First-principles data

Pb4SnSe5(100) surface (#12), 12.4 Å film by HISS+SOC → calculated minimum vertical band gap 1.044 eV
cadmium(II) oxide, (101)-oriented film, about 10 Å thick by PBEsol → electron affinity χ 4.92 eV
Y3PdAuAgIn3 (#143), neutral In on the Y site (InY), 27-atom cell, from the pure elements by PBEsol → E_form 1.76 eV
Hf2Zr3Sb3 (#193), neutral Sb self-interstitial (Sb_i), 32-atom cell by r²SCAN+D3(BJ)-ATM → electronic DOS in a window of about ±0.4 eV centered on the Fermi energy 0.639 states/eV per atom
PtBi2Se (#166) by SevenNet-0 (machine-learned potential) (remark: doubtful: it relaxed to a cell whose proportions differ from the given one's by over 8%) → VRH shear modulus G 7.34 GPa, isotropic Young's modulus in the Voigt–Reuss–Hill (VRH) scheme 21.14 GPa, C11 70.06 GPa, C12 49.77 GPa, C13 54.78 GPa, C33 70.46 GPa
O1-NiO2 (P-3m1), Co substituting for Ni, 1 in 9 by r²SCAN+D3(BJ) → total magnetic moment per cell 1 Bohr magnetons, largest atomic spin magnetic moment 0.844 Bohr magnetons
Ag2ZnSiS2Se2 (#1) by HSE06 → a 5.427 Å, length of lattice vector b 5.434 Å, unit-cell parameter c 7.218 Å, theoretical density 4.879 g/cm³, ⟨d_NN⟩ 2.309 Å, average distance from Zn to its 4 nearest neighbors 2.443 Å
Zr3RhCo2Ga3, (10-10)-oriented film, about 12 Å thick (on the ordered crystal's own axes) by PBEsol → work function Φ 4.03 eV
La2Pd4AgSb3 (#115), neutral missing Sb atom (VSb) (5-fold site), 30-atom cell by r2SCAN → electronic DOS in a window of about ±0.4 eV centered on the Fermi energy 0.442 states/eV per atom
Zr4AuIn3 (#123) by HISS → electronic DOS in a window of about ±0.4 eV centered on the Fermi energy 0.487 states/eV per atom
Mg2GeSiO6 (#9) by PBEsol → reciprocal of the direction-averaged inverse hole effective mass 2.312 m_e
FePd9Sn2 (#123), neutral missing Pd atom (VPd) (site 3 of 4), 24-atom cell, from the pure elements by PBEsol → E_form 1.28 eV
TaVAl (#74), neutral vanadium on the Ta site, 36-atom cell, from the pure elements by r2SCAN → E_form 0.82 eV
HfTaV2Ge2 (P4mm), Ti substituting for Hf, 1 in 4 by optPBE-vdW → electronic DOS in a window of about ±0.4 eV centered on the Fermi energy 0.517 states/eV per atom
Zr3In(0001) surface (#194), 10.3 Å film by LDA → calculated band-gap energy 0.00 eV
CsGdTe4 (#125) by r2SCAN → largest atomic spin magnetic moment 6.798 Bohr magnetons
CsTl2H3F6 (C2/m) by r2SCAN → CBM effective mass 0.95 m_e
Hg4ZnSe2Te3(11-20) surface (#160), 4.4 Å film by r²SCAN+rVV10 (remark: doubtful: it includes the strain energy of another functional's geometry) → specific surface energy 0.21 J m⁻²
CaZn2AlSi (#119) by PBEsol → average volume per atom 17.8 Å3/atom
Sr2Ag2Zn (#12) by LDA → calculated band-gap energy 0.00 eV
FeCo4 (#187), Ni-for-Fe substitution (NiFe), 25% Ni by r2SCAN → electronic DOS in a window of about ±0.4 eV centered on the Fermi energy 0.853 states/eV per atom, spin polarization near the Fermi level -70.61 %, total magnetic moment per cell 36.66 Bohr magnetons, largest atomic spin magnetic moment 2.720 Bohr magnetons
YAuO(100) surface (#129), 7.6 Å film by r²SCAN+rVV10 → electron affinity χ 3.20 eV
Y8SiAs4S3 (R-3m), neutral S-on-As antisite (site 1 of 2), 32-atom cell, from the pure elements by WC (remark: doubtful: it includes the strain energy of another functional's geometry) → E_form -1.17 eV
Hf2Zn2Ga (#65) by LDA (remark: doubtful: it includes the strain energy of another functional's geometry) → E_f -0.34 eV atom⁻¹
RbSbTe2(11-20) surface (#160), 6.7 Å film by HSE06 (remark: doubtful: it includes the strain energy of another functional's geometry) → specific surface energy 0.26 J m⁻²
CaMnF6 (C2/m), (010) surface, 11.4 Å film by PBEsol (remark: doubtful: the result may have an error that comes from the set-up or the analysis) → largest atomic spin magnetic moment 2.456 Bohr magnetons
CsCl-type MnPd, Nb-for-Pd substitution (NbPd), 1 in 16 by AM05 (remark: doubtful: it includes the strain energy of another functional's geometry) → ΔE_sub 1.56 eV
ScSnTe (#129), Ti-for-Sc substitution (TiSc), 1 in 8 by HSE06 → ΔE_sub 1.29 eV
CsLiTiF6(11-20) surface (#149), 5.3 Å film by r2SCAN → specific surface energy 0.22 J m⁻²
MgCd2S3 (#71), Se-for-S substitution (SeS) (site 2 of 2), 1 in 15 by PBEsol → ΔE_sub 0.32 eV
LaY3HfZr3O14 (#166) by SevenNet-0 (machine-learned potential) → E_f -3.49 eV atom⁻¹
Co2PdSi2 (#127), Bi-for-Si substitution (BiSi), 1 in 12 by r²SCAN+SOC → electronic DOS in a window of about ±0.4 eV centered on the Fermi energy 0.523 states/eV per atom